First-principles data

1. MgZn7Se8 (F-43m), As(Se) defect, site 16e of an ordered alloy, 4 Zn neighbours, ⟨d⟩ = 2.47 Å: hybrid DFT (HSE06) (remark: not checked against measurements) emission width at 300 K (electron capture at charge 0) 0.34 eV
2. HfZrO4 (Cmmm), Pd on Hf's site: DD-RSH-CAM (remark: a charge may not be stable) emission width at 300 K (electron capture at charge -1) 0.84 eV
3. Ga3AlP4 (P-43m), Na(Al) defect, atomically ordered alloy: hybrid DFT (HSE06) emission width at 300 K (electron capture at charge -1) 0.31 eV
4. Al8SbAs7 (F-43m), P(Al) defect, ordered-alloy host, Wyckoff position 16e, coordinated by 3 As and 1 Sb (mean bond length 2.49 Å): DD-RSH-CAM emission width at 300 K (electron capture at charge +2) 0.26 eV